r²SCAN+rVV10 run on CuCl(110) surface, ligand transfer Cl* + HI → I* + HCl, which hands I to a top Cu atom (originally bonded to 3 Cl), A = 1.60 nm² per surface cell (remark: the whole slab distorted, so it may not be the real surface) finished: I-Cu separation at the saddle point (bond formed in the reaction) = 2.72 Å, H-Cl separation at the saddle point (bond formed in the reaction) = 1.74 Å, r(H-I) at the TS, bond broken = 1.77 Å, r(Cl-Cu) at the TS, bond broken = 3.85 Å, lower bound on the barrier's imaginary frequency along the reaction coordinate at the transition state = 35 cm⁻¹